DFT results

monoclinic ZnMn2(PO4)2·H2O (#14) / r2SCAN+U / calculated lowest direct bandgap 3.68 eV
tetragonal OsNbO4 (#113) / r2SCAN / net spin moment 0.00 μB per atom
GeIrF8 (P2/c) / r2SCAN+rVV10 (remark: the magnetic order is undecided) / net spin moment 0.00 μB per atom
TlNiO3 (Pnma), (100) surface / r2SCAN / electron work function 6.12 eV
CsCl-type RuSi / r2SCAN / crystallographic density D_x 8.67 g/cm^3 / formation energy with respect to competing phases 10 meV/atom / cohesive energy (E_coh) 6.13 eV/atom / DOS(E_F) 0.12 per eV per atom; vs experiment: density 8.5 g/cm³ (β, B2)
orthorhombic CdHf2O5 (#63) / r2SCAN / net spin moment 0.00 μB per atom
La3Ru7 (P-6) / r2SCAN / ΔE_f -0.07 eV/atom
orthorhombic KAu3GeS4 (#19) / r2SCAN / crystallographic density D_x 5.91 g/cm^3 / cohesive energy (E_coh) 3.48 eV/atom